Calculated properties

formula & method & height of Si above the clean surface's top atoms [Å] & displacement of Si from the lattice site [Å] & distance from Si to the nearest Ni [Å] & Bader charge of Si [e] & change in the slab's magnetic moment [μB] & largest displacement of a host atom [Å] \\
\hline
single Si_Ni substitutional defect in the first atomic layer of ferromagnetic Ni(100) & rev-vdW-DF2 & -0.05 & 0.05 & 2.41 & 0.35 & -2.4 & 0.07 \\